Calculated properties

Calculations on SrNi<sub>2</sub>(PO<sub>4</sub>)<sub>2</sub> (P-1, no. 2) with r²SCAN+U yield a DOS effective mass m<sub>d</sub>* of the conduction band of 21 m_e, a N<sub>c</sub> at 300 K of 2.4e+21 cm⁻³, an energy distance to the next-lowest conduction band with the same spin orientation of 0.04 eV, a hole effective mass of 26 m_e, a density-of-states mass m<sub>d</sub>* for holes of 12 m_e and an effective density of states in the valence band at 300 K of 1.1e+21 cm⁻³.
Calculations on Pb<sub>2</sub>O(OH)I (C2/m, no. 12) with r²SCAN+rVV10 yield a DOS effective mass m<sub>d</sub>* of the conduction band of 0.72 m_e, a N<sub>c</sub> at 300 K of 1.5e+19 cm⁻³, a ΔE to next CB of 0.43 eV, a hole effective mass of 1.0 m_e, a density-of-states mass m<sub>d</sub>* for holes of 4.4 m_e and an effective density of states in the valence band at 300 K of 2.3e+20 cm⁻³.
Calculations on barium calcium iron oxide (BaCaFe<sub>4</sub>O<sub>7</sub>) (Cc, no. 9) with r²SCAN+U yield a DOS effective mass m<sub>d</sub>* of the conduction band of 17 m_e, a N<sub>c</sub> at 300 K of 1.8e+21 cm⁻³, an energy distance to the next-lowest conduction band with the same spin orientation of 0.00 eV, a density-of-states mass m<sub>d</sub>* for holes of 27 m_e, an effective density of states in the valence band at 300 K of 3.6e+21 cm⁻³ and an energy separation to the next valence band of the same spin of 0.00 eV.
With r²SCAN+rVV10, we obtain for C13H17BCl2N2 (Cc) a DOS effective mass m<sub>d</sub>* of the conduction band of 7.2 m_e, a N<sub>c</sub> at 300 K of 4.9e+20 cm⁻³, a ΔE to next CB of 0.00 eV, a hole effective mass of 8.8 m_e, a density-of-states mass m<sub>d</sub>* for holes of 9.0 m_e and an effective density of states in the valence band at 300 K of 6.7e+20 cm⁻³.
Calculations on Eu5(BO3)3Cl (C2221) with r²SCAN yield a DOS effective mass m<sub>d</sub>* of the conduction band of 0.46 m_e, a N<sub>c</sub> at 300 K of 7.7e+18 cm⁻³, an energy distance to the next-lowest conduction band with the same spin orientation of 0.60 eV, a spin splitting between the conduction band edges of 0.31 eV, a density-of-states mass m<sub>d</sub>* for holes of 34 m_e and an effective density of states in the valence band at 300 K of 5e+21 cm⁻³.
With r²SCAN+U, we obtain for Fe<sub>2</sub>GeO<sub>5</sub> (Cmcm, no. 63) a DOS effective mass m<sub>d</sub>* of the conduction band of 9.5 m_e, a N<sub>c</sub> at 300 K of 7.3e+20 cm⁻³, an energy distance to the next-lowest conduction band with the same spin orientation of 0.00 eV, a hole effective mass of 2.9 m_e, a density-of-states mass m<sub>d</sub>* for holes of 4.4 m_e and an effective density of states in the valence band at 300 K of 2.3e+20 cm⁻³.
With r²SCAN, we obtain for thallium magnesium gallium fluoride (TlMgGaF<sub>6</sub>) (Imma, no. 74) a DOS effective mass m<sub>d</sub>* of the conduction band of 3.4 m_e, a N<sub>c</sub> at 300 K of 1.6e+20 cm⁻³, a ΔE to next CB of 0.30 eV, a hole effective mass of 7.6 m_e, a density-of-states mass m<sub>d</sub>* for holes of 17 m_e and an effective density of states in the valence band at 300 K of 1.7e+21 cm⁻³.
Calculations on yttrium molybdenum nitride (YMoN<sub>3</sub>) (Pmc2<sub>1</sub>, no. 26) with r²SCAN yield a DOS effective mass m<sub>d</sub>* of the conduction band of 1.6 m_e, a N<sub>c</sub> at 300 K of 5.2e+19 cm⁻³, a ΔE to next CB of 0.76 eV, a hole effective mass of 1.2 m_e, a density-of-states mass m<sub>d</sub>* for holes of 1.3 m_e and an effective density of states in the valence band at 300 K of 3.7e+19 cm⁻³.
Calculations on KCdBr<sub>2</sub>F (P2<sub>1</sub>/m, no. 11) with r²SCAN+rVV10 yield a DOS effective mass m<sub>d</sub>* of the conduction band of 0.41 m_e, a N<sub>c</sub> at 300 K of 6.6e+18 cm⁻³, a ΔE to next CB of 0.90 eV, a hole effective mass of 1.6 m_e, a density-of-states mass m<sub>d</sub>* for holes of 4.3 m_e and an effective density of states in the valence band at 300 K of 2.3e+20 cm⁻³.
With r²SCAN, we obtain for rubidium beryllium indium fluoride (RbBe<sub>2</sub>InF<sub>8</sub>) (C2/m, no. 12) a DOS effective mass m<sub>d</sub>* of the conduction band of 0.93 m_e, a N<sub>c</sub> at 300 K of 2.3e+19 cm⁻³, a ΔE to next CB of 2.91 eV, a hole effective mass of 18 m_e, a density-of-states mass m<sub>d</sub>* for holes of 25 m_e and an effective density of states in the valence band at 300 K of 3.1e+21 cm⁻³.
Calculations on Rb7SmFe6O2(PO4)8 (P-1, #2) with r²SCAN+U yield a DOS effective mass m<sub>d</sub>* of the conduction band of 14 m_e, a N<sub>c</sub> at 300 K of 1.3e+21 cm⁻³, an energy distance to the next-lowest conduction band with the same spin orientation of 0.01 eV, a density-of-states mass m<sub>d</sub>* for holes of 11 m_e, an effective density of states in the valence band at 300 K of 9.5e+20 cm⁻³ and an energy separation to the next valence band of the same spin of 0.10 eV.
With r²SCAN, we obtain for calcium silver fluoride (CaAg<sub>2</sub>F<sub>4</sub>) (Cmmm, no. 65) a DOS effective mass m<sub>d</sub>* of the conduction band of 0.53 m_e, a N<sub>c</sub> at 300 K of 9.6e+18 cm⁻³, a ΔE to next CB of 4.20 eV, a hole effective mass of 1.5 m_e, a density-of-states mass m<sub>d</sub>* for holes of 3.9 m_e and an effective density of states in the valence band at 300 K of 1.9e+20 cm⁻³.